DFT-PBEsol predicts that Cs2LiNaTe2 (space group P-4m2, #115) has an incompressibility of 17 GPa. DFT (r2SCAN) gives an AuPdSb2Sn6(100) slab (space group C2, #5) (11.6 Å film) (remark: doubtful: the cells may differ in a second way, such as a distortion that only some of them made, so their differences needn't come from the stated change) a surface energy per unit area of 0.33 J/m². MACE-MPA-0 (machine-learned potential) gives RhTi7 (space group Immm, #71) a mean atomic volume of 16.5 Å³/atom. DFT (r2SCAN) gives As substituting for Se (next to 1 Nb and 2 Zr) in a sheet of Zr2NbSe6 (1 in 18) an E_vac − EF of 5.23 eV.